DFT results

## reaction Rh(C2H4)2(acac)* → Rh(C2H4)(acac)* + C2H4* on Rh(211) precovered with 5.6 CH3 per nm², 1.78 nm² cell, acac: acetylacetonate
harmonic transition-state theory on RPBE//rev-vdW-DF2 results
remark: DFT didn't follow the whole path; may be too fast, as any rise to the separated fragments isn't counted; the reactant is unbound in this method, so this means little
log10 kf(200 °C) in s⁻¹: 8.4
log10 kf(300 °C) in s⁻¹: 9.2
log10 kf(400 °C) in s⁻¹: 9.8

## the reaction CH3CH(CH3)OH* → CH3CH(CH3)O* + H* on Ru(0001) precovered with 2.0 CH2CHCHCH2 per nm², 1.02 nm² cell
harmonic transition-state theory on rev-vdW-DF2 results
remark: this method missed its lab check on clean surfaces' barriers; may be too fast, as any rise to the separated fragments isn't counted
log10 kf(200 °C) in s⁻¹: 9.4
log10 kf(300 °C) in s⁻¹: 10.1
log10 kf(400 °C) in s⁻¹: 10.5

## reaction Ir(cod)(Cp)* → Ir(Cp)* + cod* on Ir(211) precovered with 1.6 (Cp) per nm², 1.82 nm² cell, cod: 1,5-cyclooctadiene
harmonic transition-state theory on r2SCAN+rVV10//rev-vdW-DF2 results
remark: the same calculation in rev-vdW-DF2 missed its lab check on clean surfaces' barriers; an adsorbate's ring lies on the surface, and has nearly left its metal; the barrier may be far too high, as the path may not begin at the reactant's lowest pose; the path may rise further; only an estimate, as no saddle converged; may be too fast, as any rise to the separated fragments isn't counted
log10 kf(200 °C) in s⁻¹: -15.2
log10 kf(300 °C) in s⁻¹: -10.0
log10 kf(400 °C) in s⁻¹: -6.3

## reaction Ru(C6H6)(chd)* → Ru(cyclo[CH2CHCHCHCHCH])(C6H6)* + H* on Al-terminated RuAl(100) precovered with 16.1 H per nm², 1.61 nm² cell, chd: 1,3-cyclohexadiene
harmonic transition-state theory on optB88-vdW//rev-vdW-DF2 results
remark: the same calculation in rev-vdW-DF2 missed its lab check on clean surfaces' barriers; DFT didn't follow the whole path; may be too fast, as any rise to the separated fragments isn't counted
log10 kf(200 °C) in s⁻¹: -4.6
log10 kf(300 °C) in s⁻¹: -1.5
log10 kf(400 °C) in s⁻¹: 0.6

## the reaction CH3CH2I* → CH2CH2I* + H* on Mo(110) precovered with 1.8 CH2CHCHCH2 per nm², 1.12 nm² cell
harmonic transition-state theory on rev-vdW-DF2 results
remark: this method missed its lab check on clean surfaces' barriers; the layer has a lower arrangement that the search missed; the saddle is mainly another motion than the bond's breaking; further bonds break past the saddle
log10 kf(200 °C) in s⁻¹: 12.0
log10 kf(300 °C) in s⁻¹: 12.1
log10 kf(400 °C) in s⁻¹: 12.3

## the reaction MoF6* → MoF5* + F* on Si-terminated tetragonal MoSi2(112) precovered with 7.3 F per nm², 1.24 nm² cell
harmonic transition-state theory on rev-vdW-DF2 results
remark: this method missed its lab check on clean surfaces' barriers; the surface itself rearranges; the layer rearranges into a higher form than its reference, and a lower one may exist; may include a further rebuilding of the surface; the saddle is mainly another motion than the bond's breaking; may be too fast, as any rise to the separated fragments isn't counted
log10 kf(200 °C) in s⁻¹: 8.2
log10 kf(300 °C) in s⁻¹: 8.9
log10 kf(400 °C) in s⁻¹: 9.5

## reaction Co(Me-amd)2* → Co(Me-amd)* + Me-amd* on Co/Si-terminated CoSi2(110), Me-amd: N,N'-dimethylacetamidinate
harmonic transition-state theory on RPBE//rev-vdW-DF2 results
remark: DFT didn't follow the whole path
log10 kf(200 °C) in s⁻¹: 5.7
log10 kf(300 °C) in s⁻¹: 6.8
log10 kf(400 °C) in s⁻¹: 7.7
log10(k_rev/s⁻¹) at 300 °C, per site at unit coverages: -22.1
log10 of the reactive uptake coefficient per gas-surface collision at T = 300 °C: -14.1

## reaction Cu(P(CH3)3)(acac)* → Cu(acac)* + P(CH3)3* on Al-terminated θ-CuAl2(001) precovered with 15.9 Al per nm², 1.83 nm² cell, acac: acetylacetonate
harmonic transition-state theory on rev-vdW-DF2 results
remark: this method missed its lab check on clean surfaces' barriers; an adsorbed state may be short-lived; may be too fast, as any rise to the separated fragments isn't counted
log10 kf(200 °C) in s⁻¹: 10.1
log10 kf(300 °C) in s⁻¹: 10.8
log10 kf(400 °C) in s⁻¹: 11.4

## WO2* → WO* + O* on Si-terminated tetragonal WSi2(112) with 12.1 O/nm² preadsorbed, supercell area of 1.24 nm²
harmonic transition-state theory on r2SCAN+rVV10//rev-vdW-DF2 results
remark: the same calculation in rev-vdW-DF2 missed its lab check on clean surfaces' barriers; the surface itself rearranges; the layer rearranges into a higher form than its reference, and a lower one may exist; an adsorbed state may be short-lived; may include a further rebuilding of the surface; no saddle, and the path may rise further
log10 kf(200 °C) in s⁻¹: -7.0
log10 kf(300 °C) in s⁻¹: -3.6
log10 kf(400 °C) in s⁻¹: -1.3